First-principles data

band alignment in G0W0 (on r2SCAN's bands) gives the (110) surface of InSbO4 in P-421m an E_vac − E_VBM at the G0W0 level of 9.34 eV and an EA (G0W0, most stable surface) of 6.26 eV.